two-atom system of uncharged Ca and Tl in free space, lowest-energy electronic solution found, vs. two non-interacting atoms by scalar-relativistic CCSD(T) (remark: not checked against measurements; lacks spin-orbit coupling, which matters here) → interatomic potential at 1 Å 183.9 eV, interatomic potential at 1.1 Å 123.4 eV, interatomic potential at 1.2 Å 84.48 eV, interatomic potential at 1.3 Å 58.73 eV, interatomic potential at 1.4 Å 41.20 eV, interatomic potential at 1.5 Å 29.12 eV
two-atom system of uncharged Be and Lu in free space, lowest-energy electronic solution found, vs. two non-interacting atoms by scalar-relativistic MP2 (remark: not checked against measurements; less sure, as one determinant describes the pair poorly) → interatomic potential at 1.3 Å 11.90 eV, interatomic potential at 1.4 Å 8.710 eV, interatomic potential at 1.5 Å 6.602 eV, interatomic potential at 1.6 Å 4.896 eV